First-principles data

Compound & Space group & Method & Free-carrier plasma frequency ω$_p$ [eV] \\
\hline
monoclinic Sc$_3$Li$_2$O$_5$ & C2/m & r2SCAN, from the optical spectrum & 3.17 \\